Calculated properties

Within r2SCAN+rVV10, Ti_{Cr} in cubic Hf-Cr-Ru-Al compound HfCrRuAl in #216 (substitution level 1/8) is found to have a calculated HOMO-LUMO energy gap ΔEHL of 0.000 eV. Within TM, neutral Fe_{Ta} in trigonal potassium tantalum iron oxide (K3Ta2FeO9) in #164 (supercell size: 30 atoms) (remark: doubtful: the moment doesn't fit the electron count, so bands are partly filled on this k-mesh) is found to have a calculated HOMO-LUMO energy gap ΔEHL of 0.000 eV. Zn substituting for Cu in KCuTe in P63/mmc (1 in 8) was studied in PBEsol, where its calculated HOMO-LUMO energy gap ΔEHL equals 0.000 eV. Pt_{Pb} in rock-salt lead selenide in #225 (x_Pt = 12.5%) was studied in r2SCAN+rVV10, where its calculated HOMO-LUMO energy gap ΔEHL equals 0.192 eV. wurtzite indium arsenide was studied in AM05, where its calculated HOMO-LUMO energy gap ΔEHL equals 0.000 eV. Within optB86b-vdW, Sb_{Te} (site 1 of 5) in orthorhombic lead mercury telluride (Pb7HgTe8) in #47 (substitution level 1/16) is found to have a calculated HOMO-LUMO energy gap ΔEHL of 0.000 eV. Within PBEsol, Sb substituting for Ge in Sr3GeO in Pnma (25% Sb) is found to have a calculated HOMO-LUMO energy gap ΔEHL of 0.000 eV. Within HISS, a neutral At vacancy (2-fold site) in HfAt4 in P-1 (30-atom cell) is found to have a calculated HOMO-LUMO energy gap ΔEHL of 1.307 eV, a net spin magnetic moment per cell of 1 Bohr magnetons and a largest on-site spin moment of 0.323 Bohr magnetons. stannite CZTSe was studied in HSE03, where its calculated HOMO-LUMO energy gap ΔEHL equals 0.527 eV. Within HSE06, neutral Hf_{V} in monoclinic hafnium vanadium oxide (HfVO4) in #13 (supercell size: 24 atoms) is found to have a calculated HOMO-LUMO energy gap ΔEHL of 2.644 eV, a net spin magnetic moment per cell of 3 Bohr magnetons and a largest on-site spin moment of 0.987 Bohr magnetons. O_{F} in rhombohedral zinc rhenium fluoride (ZnReF6) in #148 (x_O = 16.7%) was studied in PBE0, where its calculated HOMO-LUMO energy gap ΔEHL equals 2.700 eV, its net spin magnetic moment per cell equals 2 Bohr magnetons and its largest on-site spin moment equals 0.810 Bohr magnetons. Within PBEsol, neutral V_{Sn} in rhombohedral lead tin sulfide (PbSnS2) in #166 (supercell size: 32 atoms) is found to have a calculated HOMO-LUMO energy gap ΔEHL of 0.000 eV. As substituting for Ta in TaTe4 in C2/c (1 in 6) was studied in r²SCAN, where its calculated HOMO-LUMO energy gap ΔEHL equals 0.000 eV. tetragonal BaAlSiF in #129 was studied in HSE06, where its calculated HOMO-LUMO energy gap ΔEHL equals 0.169 eV. Within LDA, trigonal Ga2Al2NP3 in #156 is found to have a calculated HOMO-LUMO energy gap ΔEHL of 0.109 eV. A sheet of VTe4 was studied in HSE06 (remark: doubtful: the moment doesn't fit the electron count, so bands are partly filled on this k-mesh), where its calculated HOMO-LUMO energy gap ΔEHL equals 0.000 eV and its largest on-site spin moment equals 2.084 Bohr magnetons. Within HSE06, neutral V_{As} in monoclinic GaAl3P3As in #6 (supercell size: 32 atoms) is found to have a calculated HOMO-LUMO energy gap ΔEHL of 0.000 eV. Within r²SCAN, a neutral As interstitial in La6P3As2Bi in P-1 (36-atom cell) is found to have a calculated HOMO-LUMO energy gap ΔEHL of 0.000 eV. Within optPBE-vdW, Cl_{S} (site 7 of 7) in monoclinic Mg3Pb5S7Se in #8 (substitution level 1/21) is found to have a calculated HOMO-LUMO energy gap ΔEHL of 0.000 eV. Eu_{K} in tetragonal potassium niobate in #99 (substitution level 1/6) was studied in DD-RSH-CAM, where its calculated HOMO-LUMO energy gap ΔEHL equals 0.000 eV. Within PBEsol, Ni_{Al} (next to 3 P and 1 Sb) in trigonal Ga3AlP3Sb in #156 (substitution level 1/6) (remark: doubtful: the moment doesn't fit the electron count, so bands are partly filled on this k-mesh) is found to have a calculated HOMO-LUMO energy gap ΔEHL of 0.000 eV. Within DD-RSH-CAM, Sb_{Mg} in tetragonal magnesium zinc tungsten nitride (MgZn2WN4) in #121 (substitution level 1/5) is found to have a calculated HOMO-LUMO energy gap ΔEHL of 1.359 eV, a net spin magnetic moment per cell of 1 Bohr magnetons and a largest on-site spin moment of 0.172 Bohr magnetons. Within r2SCAN+D4, rhombohedral Al6C3N2 in #166 is found to have a calculated HOMO-LUMO energy gap ΔEHL of 0.038 eV. Within r2SCAN+SOC, K_{Ca} in monoclinic calcium scandium gold selenide (CaScAuSe3) in #11 (substitution level 1/4) is found to have a calculated HOMO-LUMO energy gap ΔEHL of 0.000 eV. As_{O} (2-fold site) in orthorhombic vanadium pentoxide in #59 (substitution level 1/20) was studied in DD-PBE0, where its calculated HOMO-LUMO energy gap ΔEHL equals 0.927 eV, its net spin magnetic moment per cell equals 5 Bohr magnetons and its largest on-site spin moment equals 1.018 Bohr magnetons. Within HSE12, P_{O} (site 2 of 2) in rhombohedral lanthanum scandium bismuth oxide (LaScBi2O6) in #146 (substitution level 1/24) is found to have a calculated HOMO-LUMO energy gap ΔEHL of 1.646 eV, a net spin magnetic moment per cell of 1 Bohr magnetons and a largest on-site spin moment of 0.398 Bohr magnetons. chalcopyrite ZnGeAs2 in I-42d was studied in PBEsol, where its calculated HOMO-LUMO energy gap ΔEHL equals 0.156 eV. Within TM, a neutral S vacancy in Hf2Zr2SSe7 in P3m1 (48-atom cell) (remark: doubtful: the moment doesn't fit the electron count, so bands are partly filled on this k-mesh) is found to have a calculated HOMO-LUMO energy gap ΔEHL of 0.000 eV. Within rVV10, As_{S} (site 2 of 3) in trigonal Hf3Sn2S3Se7 in #156 (substitution level 1/9) is found to have a calculated HOMO-LUMO energy gap ΔEHL of 0.000 eV. Neutral V_{F} in trigonal cesium sodium lead fluoride (CsNaPbF6) in #149 (supercell size: 27 atoms) was studied in DD-r2SCANH, where its calculated HOMO-LUMO energy gap ΔEHL equals 4.944 eV, its net spin magnetic moment per cell equals 1 Bohr magnetons and its largest on-site spin moment equals 0.209 Bohr magnetons. Within SOGGA11, neutral V_{Fe} in tetragonal indium copper iron selenide (InCuFe2Se4) in #121 (supercell size: 32 atoms) (remark: doubtful: the moment doesn't fit the electron count, so bands are partly filled on this k-mesh) is found to have a calculated HOMO-LUMO energy gap ΔEHL of 0.000 eV. Within HSE06, Co_{Ag} in rhombohedral silver indium selenide in #166 (substitution level 1/7) is found to have a calculated HOMO-LUMO energy gap ΔEHL of 0.000 eV.